DFT results

Task: estimate the DFT-PBEsol result for the point defect Li_Ga in Ga₂La₂Mg (P4/mbm) (sublattice concentration 1/12).
Answer: density of states within about 0.4 eV of the Fermi level 1.026 states/eV per atom

Q: What does r²SCAN+SOC give for TaRh2Zn (I4/mmm)?
A: The density of states within about 0.4 eV of the Fermi level is 0.313 states/eV per atom.